Calculated properties

TS of the protolysis SnCl2(g) + CH3SH(g) → Sn(CH3S)Cl(g) + HCl(g), on the singlet surface / ωB97X-D3(BJ) / length of the forming H–Cl bond 1.40 Å / Mayer bond order (MBO) of the H–Cl bond being formed 0.69
TS of the protolysis W(NH2)2Cl4(g) + NH3(g) → W(NH2)3Cl3(g) + HCl(g), singlet pathway, elementary step 1 of 2 / ωB97X-D3(BJ) / H–Cl distance (bond formed in the reaction) 1.95 Å / H–Cl Mayer BO (bond made in the reaction) 0.26
TS of the protolysis WHCl4(g) + H2(g) → WH2Cl3(g) + HCl(g), on the S = 1/2 spin surface / ωB97X-V / length of the forming H–Cl bond 1.55 Å / Mayer bond order (MBO) of the H–Cl bond being formed 0.46